DFT results

Au adatom on graphene, biaxial tensile strain ε = 3%, single-adatom limit by r2SCAN+rVV10 -> adatom–C bond length (shortest) at the lowest-barrier diffusion transition state 2.44 Å, perpendicular height at the transition state for the most favourable hop, referenced to the clean surface's highest atom 2.39 Å, Bader charge at the saddle point for the most favorable hop -0.06 e, magnitude of the adatom's Hirshfeld spin moment at the transition state of the lowest-barrier hop 0.80 Bohr magnetons
Sn_1 on clean TaC(100) by r2SCAN+rVV10 -> shortest interatomic distance to C at the equilibrium adsorption site (lowest in energy) 2.21 Å, adatom height at the lowest-energy site, relative to the outermost atom of the clean surface 2.09 Å, q_Bader at the most stable adsorption site 0.01 e, adatom spin moment magnitude (Hirshfeld) at the preferred adsorption site 0.00 Bohr magnetons